Crystal & Symmetry & System & Theory & Remark & Result & lab value \\
\hline
SnZn8Ag16Si7O32 & P1 & - & r2SCANh & - & net spin moment 0.0 μ_B/atom & - \\
beta-tellurium(IV) oxide & - & - & the RPA on parting layers (on PBEsol's orbitals, with r2SCAN+D4's spacing and relaxation) & - & RPA interlayer binding energy 21.8 meV Å⁻² & - \\
orthorhombic ZnSiN2 & Pna21 & (100) surface & DD-RSH-CAM, as a correction to r2SCAN+rVV10 & - & EA (DD-RSH-CAM) 1.78 eV; DD-RSH-CAM ionization potential of the most stable surface 7.39 eV & - \\
NiAs-type beryllium selenide & - & - & HSE06 & - & computed band gap 1.1 eV & BeSe (F-43m): band gap = 4.0 eV \\
Ru16MgBa7O48 & P31m & - & r2SCAN & - & net spin moment 0.0 μ_B/atom & - \\
B-type yttrium(III) oxide & - & (010) surface plane & r2SCAN+rVV10 & - & ionization energy (IE) calculated with a semilocal XC functional 5.01 eV; E_vac − E_CBM (semilocal DFT) 0.44 eV & Y2O3 (Ia-3): electron affinity = 1.84 eV \\
MgNb8Mo7O32 & Cm & - & r2SCAN+U & - & G 77 GPa; modulus of elasticity 203 GPa & - \\
AlBi3S6 & P2_1/m & - & r2SCAN+rVV10 & - & average volume per atom 24 Å³ per atom & - \\
Ta2Ni3Rh3 & Amm2 & (100) surface, slab: large & r2SCAN & - & ΔE_F* (r2SCAN) -1.446 eV & - \\
C6H6ON2S2 & P21/c & - & HSE06 & - & computed band gap 2.9 eV & - \\
SnCa3Te4 & R-3m & - & HSE06 & - & computed direct band gap 1.93 eV & - \\
NbBi7Ag8F32 & I4/mmm & - & r2SCAN0 & the magnetic order is undecided & net spin moment 0.0 μ_B/atom & - \\